Relaxed structures from a DFT study of these cases:
- the reaction Hf(OiPr)3* + F* + iPrOH(g) → Hf(OiPr)4* + HF(g) at a top Hf atom (originally bonded to 6 F; already out on the surface, 6.3 Å from its lattice site) on fluorinated monoclinic HfO2(-111), with 18.3 F per nm²
- the reaction Hf(OiPr)4* → Hf vacancy + Hf(OiPr)4(g) at a top Hf atom (originally bonded to 6 F; already out on the surface, 6.3 Å from its lattice site) on fluorinated monoclinic HfO2(-111), with 18.3 F per nm²
- the reaction Hf* + 4 F* → Hf vacancy + HfF4(g) at a top Hf atom (originally bonded to 6 F; already out on the surface, 6.3 Å from its lattice site) on fluorinated monoclinic HfO2(-111), with 18.3 F per nm²
- the reaction Hf* + 4 F* + 4 iPrOH(g) → Hf vacancy + Hf(OiPr)4(g) + 4 HF(g) at a top Hf atom (originally bonded to 6 F; already out on the surface, 6.3 Å from its lattice site) on fluorinated monoclinic HfO2(-111), with 18.3 F per nm²
- a top Hf atom (originally bonded to 6 F; already out on the surface, 6.3 Å from its lattice site) carrying 3 OiPr (the surface has 3 F fewer) on fluorinated monoclinic HfO2(-111), with 18.3 F per nm²
- a top Hf atom (originally bonded to 6 F; already out on the surface, 6.3 Å from its lattice site) carrying 4 OiPr (the surface has 4 F fewer) on fluorinated monoclinic HfO2(-111), with 18.3 F per nm²

They can include metastable forms and reference structures, such as a clean host or a free molecule. Learned potentials proposed many of the starting structures, and made any amorphous part.

A slab (C12F44H28Hf36O52), relaxed in r2SCAN+rVV10 with the first 48 atoms held:
172
Lattice="11.8704 0 0 -4.9449 11.0328 0 0 0 30" pbc="T T F"
F 9.338 1.95 6.002
F 3.736 5.632 6
F -1.868 9.308 6
F 6.496 1.331 6.55
F 0.893 5.012 6.549
F 7.156 8.689 6.55
F 2.478 2.904 6.79
F 8.741 6.584 6.793
F 3.136 10.257 6.793
F -0.059 2.375 6.91
F 6.208 6.051 6.912
F 0.603 9.726 6.913
F 7.902 3.656 7.112
F 2.297 7.333 7.113
F -3.308 11.009 7.113
F 10.588 0.273 7.436
F 4.982 3.952 7.436
F -0.624 7.63 7.437
O 4.238 0.622 7.831
Hf 9.644 2.478 7.787
O -1.368 4.301 7.831
Hf 4.039 6.155 7.787
O 4.898 7.978 7.832
Hf -1.566 9.832 7.787
Hf 6.326 0.195 8.047
Hf 0.721 3.875 8.045
Hf 6.986 7.552 8.046
Hf 3.796 2.488 8.232
Hf -1.809 6.166 8.234
Hf 4.457 9.844 8.233
F 8.348 0.873 8.5
F 2.743 4.551 8.499
F -2.862 8.229 8.502
Hf 0.484 0.349 8.714
Hf 6.749 4.027 8.713
Hf 1.143 7.705 8.713
F 1.806 2.053 8.871
O 5.873 2.157 8.941
F 8.072 5.729 8.873
O 0.267 5.835 8.941
F 2.467 9.407 8.875
O 6.533 9.512 8.942
O -0.677 2.062 9.205
O 5.588 5.74 9.205
O -0.017 9.419 9.206
O 8.494 3.226 9.455
O 2.889 6.904 9.455
O -2.716 10.583 9.456
O 3.79 2.895 10.185
O -1.786 6.585 10.174
O 4.481 10.296 10.163
O 6.591 0.193 10.482
O 1.012 3.867 10.519
O 7.268 7.559 10.489
O 0.215 0.262 10.796
O 6.476 3.941 10.818
O 0.882 7.618 10.825
Hf 5.477 1.995 11.113
Hf -0.095 5.659 11.134
Hf 6.146 9.318 11.078
Hf -0.269 2.311 11.239
O 4.856 7.779 11.216
O 4.2 0.414 11.297
O -1.38 4.089 11.283
Hf 5.969 6 11.316
Hf 0.38 9.668 11.292
Hf 8.541 3.501 11.516
O 4.025 5.352 11.54
Hf 2.933 7.139 11.511
Hf -2.673 10.855 11.487
O 9.663 1.693 11.598
O -1.58 9.057 11.568
Hf 8.367 0.121 11.711
Hf -2.828 7.446 11.725
Hf 2.785 3.768 11.803
O 8.022 5.539 11.991
O 2.452 9.225 11.998
O 1.741 1.822 12.052
O 7.232 1.898 12.278
O 1.645 5.589 12.35
O -3.969 9.283 12.291
O 5.117 10.187 12.636
O 4.469 2.82 12.695
O -1.157 6.541 12.657
F -0.23 2.622 13.315
O 5.973 6.345 13.349
O 0.47 9.96 13.344
O 8.702 3.663 13.595
O 3.28 7.393 13.586
O -2.338 10.958 13.739
O 8.05 0.033 13.894
O 2.382 3.638 13.925
O -3.267 7.32 13.864
Hf 7.63 5.376 14.089
Hf 2.201 9.121 14.083
Hf 1.42 1.742 14.231
F 0.803 7.487 14.214
O 0.217 0.063 14.317
Hf 7.692 2.112 14.44
Hf -3.546 9.319 14.387
O 6.424 3.753 14.52
F -0.01 5.149 14.518
F 6.2 8.698 14.522
Hf 2.007 5.636 14.64
Hf 5.201 10.748 14.59
F 5.642 1.304 14.661
Hf -1.263 6.843 14.718
F 9.761 1.654 14.814
Hf 4.475 3.347 14.782
O 4.06 5.274 14.886
O -1.581 8.863 14.898
Hf -0.632 10.66 14.993
Hf 4.868 7.095 15.186
F 3.279 1.62 15.28
F 3.956 9.184 15.265
F 9.253 5.494 15.445
F 6.669 6.159 15.737
F 1.184 9.802 15.731
F 0.678 2.286 15.877
F 2.722 7.223 15.87
F 7.673 1.904 16.331
F 1.839 4.814 16.34
F -3.954 9.103 16.308
F -0.401 6.903 16.429
F 5.584 10.547 16.53
F 4.738 3.181 16.666
F -1.048 10.7 16.844
H 4.328 5.958 17.078
O 5.298 7.804 17.078
H 2.051 1.445 17.786
C 4.734 6.68 17.832
H 9.018 6.237 17.856
H 6.616 5.612 18.02
H 3.016 10.462 17.962
H 2.851 7.717 18.124
Hf 6.62 9.451 18.171
O 0.727 0.003 18.341
H -0.158 2.482 18.253
C 5.757 5.891 18.623
C 1.483 1.148 18.676
C 3.564 7.122 18.687
H -2.143 8.489 18.686
C -2.542 6.393 18.891
H 5.276 4.979 18.982
H -1.485 6.135 18.967
C 2.949 10.722 19.021
H 7.276 0.585 19.107
H 9.726 0.795 19.082
C 0.548 2.282 19.06
H 3.051 6.239 19.072
O 7.739 8.183 19.079
H 1.115 3.196 19.248
C -2.774 7.835 19.307
O 5.157 9.829 19.369
H 8.753 5.716 19.527
H 6.108 6.471 19.475
H 3.935 7.718 19.52
H 2.453 9.902 19.546
H -1.829 11.02 19.471
C 4.333 10.966 19.599
C 2.463 0.804 19.782
H 3.084 1.67 20.023
H -0.007 2.021 19.965
H 1.921 0.502 20.682
C -2.439 8.063 20.769
H -1.39 7.83 20.963
H -2.623 9.1 21.048
C 9.24 0.222 21.088
H 8.641 1.111 21.294
H -3.06 7.42 21.397
H 10.249 0.386 21.469
H 3.859 10.408 21.621

A slab (C12F44H28Hf36O52), relaxed in r2SCAN+rVV10 with the first 48 atoms held:
172
Lattice="11.8704 0 0 -4.9449 11.0328 0 0 0 30" pbc="T T F"
F 9.338 1.95 6.002
F 3.736 5.632 6
F -1.868 9.308 6
F 6.496 1.331 6.55
F 0.893 5.012 6.549
F 7.156 8.689 6.55
F 2.478 2.904 6.79
F 8.741 6.584 6.793
F 3.136 10.257 6.793
F -0.059 2.375 6.91
F 6.208 6.051 6.912
F 0.603 9.726 6.913
F 7.902 3.656 7.112
F 2.297 7.333 7.113
F -3.308 11.009 7.113
F 10.588 0.273 7.436
F 4.982 3.952 7.436
F -0.624 7.63 7.437
O 4.238 0.622 7.831
Hf 9.644 2.478 7.787
O -1.368 4.301 7.831
Hf 4.039 6.155 7.787
O 4.898 7.978 7.832
Hf -1.566 9.832 7.787
Hf 6.326 0.195 8.047
Hf 0.721 3.875 8.045
Hf 6.986 7.552 8.046
Hf 3.796 2.488 8.232
Hf -1.809 6.166 8.234
Hf 4.457 9.844 8.233
F 8.348 0.873 8.5
F 2.743 4.551 8.499
F -2.862 8.229 8.502
Hf 0.484 0.349 8.714
Hf 6.749 4.027 8.713
Hf 1.143 7.705 8.713
F 1.806 2.053 8.871
O 5.873 2.157 8.941
F 8.072 5.729 8.873
O 0.267 5.835 8.941
F 2.467 9.407 8.875
O 6.533 9.512 8.942
O -0.677 2.062 9.205
O 5.588 5.74 9.205
O -0.017 9.419 9.206
O 8.494 3.226 9.455
O 2.889 6.904 9.455
O -2.716 10.583 9.456
O 3.797 2.903 10.18
O -1.784 6.594 10.17
O 4.481 10.305 10.175
O 6.603 0.193 10.494
O 1.011 3.865 10.509
O 7.268 7.566 10.49
O 0.214 0.265 10.795
O 6.478 3.941 10.818
O 0.882 7.621 10.823
Hf 5.485 1.989 11.11
Hf -0.089 5.655 11.123
Hf 6.129 9.332 11.103
Hf -0.269 2.309 11.241
O 4.853 7.776 11.19
O 4.2 0.412 11.261
O -1.379 4.091 11.275
Hf 5.97 6.005 11.309
Hf 0.392 9.675 11.293
Hf 8.543 3.502 11.507
Hf 2.934 7.139 11.508
Hf -2.669 10.864 11.475
O 9.668 1.696 11.605
O 4.04 5.348 11.56
O -1.571 9.062 11.59
Hf -2.836 7.458 11.709
Hf 8.39 0.115 11.751
Hf 2.784 3.767 11.794
O 1.739 1.825 12.046
O 8.02 5.546 11.989
O 2.459 9.223 12
O 7.241 1.899 12.28
O 1.652 5.584 12.329
O -3.965 9.296 12.284
O -1.176 6.532 12.642
O 4.441 2.771 12.689
O 5.119 10.167 12.69
F -0.232 2.609 13.324
O 5.999 6.42 13.345
O 0.515 10.042 13.335
O 8.729 3.67 13.584
O 3.315 7.396 13.562
O -2.319 10.972 13.727
O 2.378 3.646 13.917
O -3.252 7.343 13.862
O 8.073 0.049 13.955
F 0.807 7.51 14.015
Hf 7.649 5.39 14.08
Hf 2.228 9.117 14.084
Hf 1.432 1.749 14.229
O 0.223 0.078 14.3
O 6.382 3.798 14.329
Hf 7.703 2.158 14.422
F -0.016 5.103 14.411
Hf -3.506 9.343 14.359
F 5.7 1.331 14.75
Hf 4.471 3.369 14.749
Hf 1.957 5.647 14.651
Hf -1.225 6.854 14.663
F 6.278 8.72 14.655
Hf 5.243 10.757 14.724
F 9.747 1.66 14.887
O 4.031 5.292 14.876
O -1.533 8.871 14.893
Hf -0.603 10.68 14.971
Hf 4.872 7.081 15.112
F 3.994 9.142 15.237
F 3.302 1.63 15.266
F 9.319 5.478 15.383
F 6.672 6.133 15.732
F 1.172 9.736 15.719
F 2.634 7.274 15.804
F 0.72 2.254 15.907
F -0.064 6.82 16.223
F 7.679 2.522 16.294
F 1.851 4.773 16.329
F -3.828 9.408 16.304
F 4.8 3.223 16.623
H 7.895 0.273 16.739
O 5.575 10.578 16.741
F -0.927 10.757 16.841
H -2.399 7.369 16.979
H 9.819 2.272 17.088
H 4.16 5.869 17.095
O 5.174 7.694 17.07
C 3.352 10.948 17.688
C 9.771 0.222 17.829
C 4.56 6.583 17.839
H 3.173 9.875 17.762
C 10.162 1.679 17.93
H 8.669 5.166 17.86
H -0.626 1.764 18.003
H 2.664 7.616 18.049
H 6.395 5.453 18.061
C -2.589 7.235 18.067
Hf 6.718 9.114 18.097
H 1.723 1.949 18.21
H -1.468 5.393 18.155
O 7.974 7.677 18.311
C -2.466 5.759 18.404
H 7.728 0.423 18.469
H -1.696 9.139 18.548
H -0.563 7.775 18.568
C 5.561 5.802 18.664
C 3.384 7.076 18.659
H 3.043 0.916 18.774
H 9.713 2.097 18.833
C -1.58 8.088 18.813
O -4.212 10.595 18.837
H 5.152 10.786 18.766
C 2.16 1.474 19.09
H 5.047 4.928 19.068
H 2.872 6.209 19.083
H 9.235 5.621 19.474
H 5.943 6.4 19.49
H 3.734 7.71 19.47
F 5.637 8.808 19.665
C 1.165 0.542 19.76
H 2.471 2.257 19.783
H -1.738 7.975 19.888
H 0.28 1.12 20.066
H -2.3 10.338 20.717
C -3.2 10.892 20.987
H -3.924 10.196 21.414
H 2.008 0.599 21.746

A slab (C12F44H28Hf36O52), relaxed in r2SCAN+rVV10 with the first 48 atoms held:
172
Lattice="11.8704 0 0 -4.9449 11.0328 0 0 0 30" pbc="T T F"
F 9.338 1.95 6.002
F 3.736 5.632 6
F -1.868 9.308 6
F 6.496 1.331 6.55
F 0.893 5.012 6.549
F 7.156 8.689 6.55
F 2.478 2.904 6.79
F 8.741 6.584 6.793
F 3.136 10.257 6.793
F -0.059 2.375 6.91
F 6.208 6.051 6.912
F 0.603 9.726 6.913
F 7.902 3.656 7.112
F 2.297 7.333 7.113
F -3.308 11.009 7.113
F 10.588 0.273 7.436
F 4.982 3.952 7.436
F -0.624 7.63 7.437
O 4.238 0.622 7.831
Hf 9.644 2.478 7.787
O -1.368 4.301 7.831
Hf 4.039 6.155 7.787
O 4.898 7.978 7.832
Hf -1.566 9.832 7.787
Hf 6.326 0.195 8.047
Hf 0.721 3.875 8.045
Hf 6.986 7.552 8.046
Hf 3.796 2.488 8.232
Hf -1.809 6.166 8.234
Hf 4.457 9.844 8.233
F 8.348 0.873 8.5
F 2.743 4.551 8.499
F -2.862 8.229 8.502
Hf 0.484 0.349 8.714
Hf 6.749 4.027 8.713
Hf 1.143 7.705 8.713
F 1.806 2.053 8.871
O 5.873 2.157 8.941
F 8.072 5.729 8.873
O 0.267 5.835 8.941
F 2.467 9.407 8.875
O 6.533 9.512 8.942
O -0.677 2.062 9.205
O 5.588 5.74 9.205
O -0.017 9.419 9.206
O 8.494 3.226 9.455
O 2.889 6.904 9.455
O -2.716 10.583 9.456
O 3.811 2.912 10.183
O -1.799 6.58 10.169
O 4.476 10.3 10.169
O 6.624 0.208 10.512
O 0.996 3.87 10.5
O 7.271 7.543 10.505
O 0.205 0.265 10.802
O 6.487 3.934 10.8
O 0.877 7.622 10.821
Hf 5.489 1.977 11.099
Hf -0.107 5.667 11.122
Hf 6.159 9.325 11.103
O 4.208 0.421 11.211
O 4.854 7.773 11.196
Hf -0.261 2.303 11.256
O -1.393 4.081 11.297
Hf 5.966 5.997 11.293
Hf 0.374 9.685 11.325
Hf 8.546 3.478 11.447
Hf 2.925 7.151 11.506
Hf -2.679 10.87 11.515
O 9.657 1.696 11.619
O 4.036 5.351 11.568
O -1.559 9.056 11.572
Hf 8.378 0.09 11.746
Hf -2.826 7.487 11.732
Hf 2.755 3.772 11.776
O 1.732 1.858 12.027
O 8.032 5.485 12.03
O 2.418 9.213 12.039
O 7.266 1.94 12.332
O 1.641 5.585 12.32
O -3.953 9.293 12.299
O -1.182 6.516 12.635
O 5.078 10.148 12.638
O 4.493 2.798 12.688
F -0.205 2.641 13.33
O 6 6.408 13.322
O 0.48 10.114 13.377
O 2.716 0.025 13.585
F 8.831 3.666 13.641
O 3.27 7.376 13.577
O -3.229 7.368 13.839
O 8.031 0.001 13.95
O 2.416 3.655 13.882
F 0.743 7.504 14.035
Hf 7.63 5.493 14.088
Hf 2.145 9.105 14.15
O 0.194 0.096 14.166
Hf 1.447 1.702 14.263
O 6.495 3.803 14.325
Hf 7.553 2.007 14.501
F -0.012 5.164 14.495
F 6.212 8.744 14.522
Hf -3.523 9.389 14.535
Hf 1.986 5.627 14.623
Hf 5.222 10.754 14.624
Hf 4.53 3.372 14.657
Hf -1.249 6.91 14.677
F 9.656 1.662 14.831
O 4.068 5.286 14.926
O -1.485 8.906 14.883
Hf 4.846 7.123 15.049
O 5.762 1.348 15.084
Hf -0.686 10.771 15.051
F 3.312 1.795 15.277
F 3.956 9.155 15.281
F 9.281 5.496 15.378
F 6.663 6.21 15.708
F 2.462 7.307 15.78
F 1.06 9.677 15.767
F 0.649 2.268 15.888
F -2.799 10.846 15.873
F 8.02 8.527 16.222
F 1.843 4.77 16.31
H 9.52 3.431 16.418
F -0.394 6.862 16.401
O 7.745 2.379 16.522
F 5.688 10.591 16.477
F 4.958 3.266 16.64
F 4.851 7.302 16.936
O 4.42 0.281 17.099
C 8.848 3.107 17.213
H 7.621 4.905 17.296
Hf 6.035 1.538 17.511
H -2.144 9.083 17.606
H 9.924 1.276 17.651
H 2.795 8.589 17.775
C 8.259 4.298 17.934
H 1.753 0.347 18.039
H -0.427 8.816 17.986
C 9.587 2.182 18.147
O 7.058 0.099 18.227
H 9.071 4.931 18.297
C -1.336 9.336 18.292
H 4.209 9.511 18.308
C -1.119 10.829 18.358
H 10.468 2.71 18.519
H 2.783 1.671 18.605
H 3.644 4.236 18.595
C 3.263 9.072 18.63
C 2.585 0.6 18.691
H 7.671 3.965 18.792
H 5.165 5.076 18.911
H 8.959 1.913 18.997
H 4.586 0 19.124
O 5.585 2.421 19.127
C 2.357 10.132 19.209
H -1.619 8.973 19.282
C 4.363 4.496 19.372
H 3.479 8.299 19.37
H 1.387 9.677 19.456
H 2.295 0.39 19.723
C 4.918 3.261 20.059
H 3.859 5.132 20.103
H 8.882 0.102 20.285
H 4.087 2.672 20.47
C 2.925 10.769 20.466
H 7.246 0.571 20.791
H 6.698 4.219 20.821
C 5.872 3.607 21.19
H 2.969 10.032 21.271
H 6.282 2.703 21.641
H 5.35 4.173 21.962

A slab (C12F44H28Hf36O52), relaxed in r2SCAN+rVV10 with the first 48 atoms held:
172
Lattice="11.8704 0 0 -4.9449 11.0328 0 0 0 30" pbc="T T F"
F 9.338 1.95 6.002
F 3.736 5.632 6
F -1.868 9.308 6
F 6.496 1.331 6.55
F 0.893 5.012 6.549
F 7.156 8.689 6.55
F 2.478 2.904 6.79
F 8.741 6.584 6.793
F 3.136 10.257 6.793
F -0.059 2.375 6.91
F 6.208 6.051 6.912
F 0.603 9.726 6.913
F 7.902 3.656 7.112
F 2.297 7.333 7.113
F -3.308 11.009 7.113
F 10.588 0.273 7.436
F 4.982 3.952 7.436
F -0.624 7.63 7.437
O 4.238 0.622 7.831
Hf 9.644 2.478 7.787
O -1.368 4.301 7.831
Hf 4.039 6.155 7.787
O 4.898 7.978 7.832
Hf -1.566 9.832 7.787
Hf 6.326 0.195 8.047
Hf 0.721 3.875 8.045
Hf 6.986 7.552 8.046
Hf 3.796 2.488 8.232
Hf -1.809 6.166 8.234
Hf 4.457 9.844 8.233
F 8.348 0.873 8.5
F 2.743 4.551 8.499
F -2.862 8.229 8.502
Hf 0.484 0.349 8.714
Hf 6.749 4.027 8.713
Hf 1.143 7.705 8.713
F 1.806 2.053 8.871
O 5.873 2.157 8.941
F 8.072 5.729 8.873
O 0.267 5.835 8.941
F 2.467 9.407 8.875
O 6.533 9.512 8.942
O -0.677 2.062 9.205
O 5.588 5.74 9.205
O -0.017 9.419 9.206
O 8.494 3.226 9.455
O 2.889 6.904 9.455
O -2.716 10.583 9.456
O 3.796 2.898 10.184
O -1.786 6.603 10.175
O 4.481 10.297 10.165
O 6.601 0.183 10.5
O 1.011 3.879 10.517
O 7.266 7.555 10.491
O 0.218 0.271 10.796
O 6.481 3.944 10.817
O 0.88 7.619 10.823
Hf 5.483 1.992 11.117
Hf -0.118 5.663 11.134
Hf 6.147 9.327 11.095
Hf -0.267 2.311 11.244
O 4.856 7.77 11.212
O 4.206 0.419 11.301
O -1.387 4.086 11.25
Hf 5.978 5.998 11.295
Hf 0.393 9.67 11.305
Hf 8.545 3.503 11.516
O 4.021 5.357 11.543
Hf 2.933 7.147 11.487
Hf -2.673 10.856 11.486
O 9.678 1.69 11.629
O -1.563 9.06 11.585
Hf 8.39 0.098 11.741
Hf -2.831 7.463 11.735
Hf 2.785 3.772 11.79
O 1.758 1.838 12.044
O 8.025 5.555 11.994
O 2.465 9.196 12.029
O 7.243 1.898 12.276
O -3.957 9.291 12.276
O 1.625 5.598 12.354
O 5.107 10.131 12.647
O 4.474 2.855 12.691
O -1.201 6.502 12.673
F -0.174 2.739 13.309
O 5.981 6.33 13.338
O 0.5 9.99 13.349
O 8.709 3.681 13.583
O 3.258 7.298 13.582
O -2.317 10.977 13.723
O 8.069 0.025 13.912
O 2.401 3.704 13.935
O -3.236 7.362 13.903
Hf 7.669 5.39 14.092
F 0.706 7.519 14.08
Hf 2.202 9.098 14.129
O 0.2 0.151 14.18
Hf 1.427 1.763 14.219
Hf 7.69 2.113 14.414
Hf -3.511 9.387 14.427
F 5.64 1.349 14.545
O 6.438 3.799 14.51
Hf 2.008 5.708 14.543
F -0.015 5.2 14.558
F 6.33 8.74 14.64
Hf 5.229 10.797 14.646
Hf -1.271 6.88 14.741
F 9.753 1.714 14.767
Hf 4.492 3.399 14.773
O -1.507 8.884 14.948
Hf 4.916 7.095 15.05
Hf -0.605 10.731 14.96
O 3.992 5.317 15.083
F 3.306 1.667 15.214
F 4.041 9.107 15.165
F 9.267 5.491 15.441
F 6.726 6.262 15.721
F 2.368 7.453 15.742
F 1.258 9.951 15.715
F 0.832 2.295 15.932
F 7.572 1.794 16.281
F -3.69 9.793 16.276
F 1.615 5.034 16.386
F 5.475 10.661 16.521
F 4.868 3.042 16.602
O -0.527 6.749 16.695
F -0.87 10.885 16.832
F 4.831 7.37 16.921
H 0.006 8.731 16.874
H 9.692 1.825 17.165
O -1.191 3.579 17.407
C -0.265 7.939 17.555
H -2.323 8.581 17.616
H 2.827 3.088 17.85
H 1.801 7.326 17.893
C 10.016 2.454 17.991
Hf -0.029 4.963 17.984
H 8.164 3.557 18.139
H -0.024 1.35 18.265
H 3.682 5.383 18.257
C -1.519 8.322 18.302
C 0.941 7.698 18.45
C 10.979 1.656 18.85
C 8.796 2.923 18.762
C 2.71 3.539 18.842
O 1.422 4.126 18.904
H 1.237 8.657 18.88
H -1.318 9.21 18.905
H 4.766 4.188 18.973
C 3.764 4.616 19.029
H -1.84 7.513 18.955
H 8.201 2.064 19.079
H 10.485 0.758 19.224
H 0.718 7.05 19.302
H 9.097 3.489 19.644
O -0.978 5.481 19.573
H 2.042 1.689 19.73
H -0.548 2.251 19.701
H 3.791 1.955 19.816
C 2.816 2.441 19.884
H 3.638 5.094 20.004
H 8.581 5.54 20.816
H 2.703 2.859 20.887
C -1.147 5.3 20.967
H -1.194 4.218 21.16
H 0.972 5.432 21.347
H -2.418 7.017 21.257
C -2.457 5.934 21.4
H 0.088 6.956 21.592
C 0.044 5.871 21.718
H 9.223 5.736 22.456
H -0.039 5.658 22.786

A slab (C12F44H28Hf36O52), relaxed in r2SCAN+rVV10 with the first 48 atoms held:
172
Lattice="11.8704 0 0 -4.9449 11.0328 0 0 0 30" pbc="T T F"
F 9.338 1.95 6.002
F 3.736 5.632 6
F -1.868 9.308 6
F 6.496 1.331 6.55
F 0.893 5.012 6.549
F 7.156 8.689 6.55
F 2.478 2.904 6.79
F 8.741 6.584 6.793
F 3.136 10.257 6.793
F -0.059 2.375 6.91
F 6.208 6.051 6.912
F 0.603 9.726 6.913
F 7.902 3.656 7.112
F 2.297 7.333 7.113
F -3.308 11.009 7.113
F 10.588 0.273 7.436
F 4.982 3.952 7.436
F -0.624 7.63 7.437
O 4.238 0.622 7.831
Hf 9.644 2.478 7.787
O -1.368 4.301 7.831
Hf 4.039 6.155 7.787
O 4.898 7.978 7.832
Hf -1.566 9.832 7.787
Hf 6.326 0.195 8.047
Hf 0.721 3.875 8.045
Hf 6.986 7.552 8.046
Hf 3.796 2.488 8.232
Hf -1.809 6.166 8.234
Hf 4.457 9.844 8.233
F 8.348 0.873 8.5
F 2.743 4.551 8.499
F -2.862 8.229 8.502
Hf 0.484 0.349 8.714
Hf 6.749 4.027 8.713
Hf 1.143 7.705 8.713
F 1.806 2.053 8.871
O 5.873 2.157 8.941
F 8.072 5.729 8.873
O 0.267 5.835 8.941
F 2.467 9.407 8.875
O 6.533 9.512 8.942
O -0.677 2.062 9.205
O 5.588 5.74 9.205
O -0.017 9.419 9.206
O 8.494 3.226 9.455
O 2.889 6.904 9.455
O -2.716 10.583 9.456
O 3.798 2.906 10.182
O -1.787 6.601 10.179
O 4.472 10.28 10.176
O 6.608 0.177 10.49
O 1.007 3.88 10.521
O 7.273 7.57 10.512
O 0.218 0.268 10.802
O 6.477 3.937 10.818
O 0.886 7.627 10.818
Hf 5.483 1.98 11.112
Hf -0.129 5.663 11.129
Hf 6.163 9.34 11.117
O 4.2 0.417 11.245
Hf -0.277 2.313 11.242
O 4.861 7.789 11.237
O -1.388 4.077 11.261
Hf 5.985 6.002 11.289
Hf 0.383 9.673 11.286
Hf 8.537 3.487 11.511
Hf 2.939 7.17 11.485
Hf -2.68 10.848 11.497
O 9.658 1.687 11.6
O 4.024 5.372 11.553
O -1.559 9.05 11.57
Hf 8.382 0.093 11.757
Hf 2.79 3.773 11.778
Hf -2.833 7.472 11.772
O 8.029 5.541 11.98
O 1.728 1.853 12.066
O 2.43 9.207 12.083
O 7.225 1.871 12.295
O 1.646 5.618 12.329
O -3.952 9.297 12.341
O 4.474 2.831 12.692
O -1.216 6.449 12.68
O 5.127 10.211 12.658
F -0.226 2.636 13.332
O 5.991 6.318 13.317
O 0.46 10.077 13.341
O 8.696 3.639 13.568
O 3.264 7.351 13.606
O -2.279 11.017 13.594
O 2.409 3.715 13.908
O -3.232 7.338 13.913
O 8.041 0.01 13.968
F 0.691 7.527 13.95
Hf 7.671 5.373 14.065
Hf 1.437 1.764 14.225
Hf 2.138 9.114 14.19
O 0.26 0.117 14.409
Hf 7.683 2.102 14.439
O 6.436 3.784 14.514
F 0.071 5.176 14.531
Hf 2.053 5.757 14.465
F 6.247 8.757 14.469
Hf -3.487 9.365 14.582
F 5.625 1.34 14.663
Hf -1.263 6.807 14.748
Hf 5.223 10.769 14.684
F 9.746 1.685 14.825
Hf 4.489 3.428 14.758
O -1.419 8.833 14.823
Hf -0.698 10.72 14.866
O 4.019 5.355 14.991
Hf 4.968 7.121 15.026
F 3.322 1.707 15.224
F 3.99 9.109 15.23
F 9.265 5.368 15.371
F 6.726 6.229 15.706
F 2.185 7.509 15.729
F 1.038 9.942 15.784
F 0.783 2.541 15.864
F -2.443 10.662 16.04
F 7.599 1.89 16.33
F 1.812 5.026 16.34
F 7.867 8.71 16.3
F 4.772 3.16 16.63
H -2.283 7.59 16.588
F 5.491 10.617 16.563
O -0.586 6.403 16.666
F 4.767 7.295 16.899
C -1.591 7.186 17.365
H -0.253 8.885 17.408
H 9.639 1.823 17.54
Hf 0.409 4.54 17.843
H 8.947 5.526 17.76
H 3.516 1.543 17.863
O -1.223 3.551 17.908
C -0.965 8.377 18.058
C -2.509 6.39 18.271
H 2.009 0.749 18.368
C 9.915 2.438 18.401
H 8.026 3.494 18.393
H -1.741 9.079 18.367
O 1.658 3.345 18.624
H 8.541 7.044 18.573
C 2.889 1.288 18.72
H -0.193 1.266 18.809
H -0.418 8.026 18.932
H 4.285 3.661 18.977
C 8.649 2.926 19.083
H -1.975 6.055 19.157
C 10.783 1.608 19.33
O 0.416 5.769 19.325
H 3.458 0.635 19.385
H 8.063 2.076 19.438
C 2.496 2.564 19.447
H 10.234 0.732 19.68
C 3.716 3.371 19.861
H 8.9 3.559 19.938
H 2.781 6.669 20.043
H -0.784 2.203 20.197
H 1.915 2.293 20.341
H 3.422 4.273 20.4
H 4.362 2.778 20.511
H 1.576 7.878 20.503
C 0.885 5.842 20.66
C 1.978 6.892 20.747
H 1.306 4.863 20.931
H -0.723 7.111 21.341
H -1.055 5.377 21.487
C -0.282 6.141 21.586
H 2.398 6.931 21.754
H 0.047 6.166 22.627
